We ran r²SCAN on the (100) surface of normal spinel magnesium aluminate (remark: may be polar) and found that its γ_surf is 2.47 J/m2. In experiments on MgAl2O4 (spinel, Fd-3m), the mean surface energy is 1.8 J/m² (surface enthalpy, average over faces, derived indirectly, oxide melt solution calorimetry).

When the (120) surface of LuCuO3 [#62] is calculated with r2SCAN+U, the γ_surf is 1.34 J/m2.

We ran r2SCAN+rVV10 on the (111) surface of Mn2NbSi [#225] and found that its γ_surf is 2.30 J/m2.

When the (011) surface of CaLaMnC2 [#62] is calculated with r²SCAN, the γ_surf is 0.94 J/m2.

We ran r2SCAN+rVV10 on the (110) surface of NiTe3O8 [#206] (non-spin-polarized) (remark: perhaps lowered by a distortion) and found that its γ_surf is 1.14 J/m2.

We ran r²SCAN on the (10-11) surface of K4CdAsP [#160] and found that its γ_surf is 0.21 J/m2.

When the (01-12) surface of Fe3GaAl [#166] is calculated with r²SCAN (remark: perhaps lowered by a distortion), the γ_surf is 1.68 J/m2.

We ran r²SCAN on the (210) surface of CdAs [#61] and found that its γ_surf is 0.56 J/m2.

When the (101) surface of In10SnS14 [#6] is calculated with r2SCAN+rVV10, the γ_surf is 0.50 J/m2.

We ran r²SCAN on the (331) surface of NbVMn4 [#216] and found that its γ_surf is 2.28 J/m2.

We ran r²SCAN on the (11-20) surface of Nb2Mn3Si [P63/mmc] and found that its γ_surf is 2.16 J/m2.

When the (10-11) surface of Cs2SrCdI6 [P-3m1] is calculated with r2SCAN+rVV10, the γ_surf is 0.19 J/m2.